Calculated properties

1. magnesium aluminum oxide spinel, vanadium-on-aluminum substitution: G₀W₀@r²SCAN + r²SCAN relaxation energies (remark: less sure for a partly filled d or f shell; the host's gap may be too narrow; not converged with the cell's size; not checked against measurements) (2+/1+) thermodynamic transition level above the valence band edge 2.01 eV
2. A-type lanthana, interstitial oxygen, net magnetization 0 μB (q = 0), 1 μB (q = -1), metastable geometry for q = -1: DFT-HSE06 (remark: one charge is never the lowest (negative U); the host itself traps this carrier about as well) (0/1-) thermodynamic transition level above the valence band edge 4.96 eV, (0/1-) thermodynamic transition level below the conduction band edge 0.28 eV
3. interstitially incorporated W in amorphous Zr2Al2O7, mean over the most stable site of each cell: r²SCAN+rVV10 on r²SCAN geometries (remark: not checked against measurements; a learned potential made the glass) (6+/5+) thermodynamic transition level above the valence band edge 1.84 eV, (5+/4+) thermodynamic transition level above the valence band edge 2.17 eV, (4+/3+) thermodynamic transition level above the valence band edge 2.35 eV, (3+/2+) thermodynamic transition level above the valence band edge 2.57 eV, (2+/1+) thermodynamic transition level above the valence band edge 3.03 eV
4. polar orthorhombic zirconium dioxide, cobalt interstitial: DFT-HSE06 (remark: a lower state may be missing; less sure for a partly filled d or f shell; a charge may not be stable; the host's gap may be too narrow; this method missed its lab check) (2-/3-) thermodynamic transition level above the valence band edge 5.26 eV, (2-/3-) thermodynamic transition level below the conduction band edge 0.27 eV
5. c-boron nitride, boron antisite on the nitrogen site, total spin moment of 1 μB in the +1 charge state and 2 μB in the 0 charge state: DFT-HSE06 (remark: the spin is unsure) (1+/0) thermodynamic transition level above the valence band edge 1.34 eV, (1+/0) thermodynamic transition level below the conduction band edge 4.45 eV
6. zincite (zinc(II) oxide), vacant zinc site paired with a silver-on-zinc substitution, total spin moment of 0 μB in the -1 charge state and 1 μB in the -2 charge state: DD-r²SCAN (1-/2-) thermodynamic transition level above the valence band edge 1.45 eV, (1-/2-) thermodynamic transition level below the conduction band edge 1.89 eV
7. MgZn7Se8 (F-43m), Si on Mg's site, an ordered alloy: DFT-HSE06 (remark: the host's gap may be too narrow) (2+/0) thermodynamic transition level above the valence band edge 1.88 eV, (2+/0) thermodynamic transition level below the conduction band edge 0.61 eV
8. zircon-type ZrSiO4, platinum interstitial: G₀W₀@r²SCAN + r²SCAN relaxation energies (remark: a lower state may be missing; spin-orbit coupling matters here, and is left out; less sure for a partly filled d or f shell; a charge may not be stable; the carriers may be the host's own; the host's gap may be too narrow; not converged with the cell's size; not checked against measurements) (2-/3-) thermodynamic transition level above the valence band edge 6.81 eV, (3-/4-) thermodynamic transition level above the valence band edge 6.72 eV